According to CCSD(T)-corrected RPA+rSE//r2SCAN+rVV10, HF adsorbed on Si(100)-(2×1), with one Cl on each dimer atom (coverage 0.85 per nm², intact) (remark: not checked against measurements) has an adsorption energy (negative if bound) of -0.18 eV.

According to r²SCAN, amorphous Ti$_{42}$C$_{17}$N$_{41}$ with one Ti atom replaced by Rh (averaged over sites) (remark: not checked against measurements; a learned potential made the glass) has a substitution energy (against bulk Rh and bulk Ti) of 3.57 eV.

At the ωB97M-V/SMD//B3LYP-D4 with 12 explicit outer waters level, the reaction [Co(H$_2$O)$_6$]³⁺ + C$_3$H$_3$N$_2$⁻ ⇌ [Co(C$_3$H$_3$N$_2$)(H$_2$O)$_5$]²⁺ + H$_2$O in aqueous solution (ligand, in any protonation state: imidazole) (remark: this method missed its lab check; the method's mean absolute error on like measurements is 1.8 log units; a ligand is largely a radical, so the oxidation state is only formal) shows a log10 of the binding constant at 25 °C of 19.6 and a standard Gibbs energy of reaction at 25 °C of -112.0 kJ/mol.

At the HSE06-D3(BJ)//r2SCAN+rVV10 level, the reaction Ti(hfac)4* + 4 H* (on O) → Ti vacancy holding 4 H + Ti(hfac)4(g) at a top Ti atom (originally bonded to 5 O) on clean TiO$_2$(110) (rutile) (1.15 nm² surface cell) (remark: not checked against measurements; crowded by its periodic images; sensitive to the slab's thickness) shows a desorption energy of the etch product of 2.04 eV.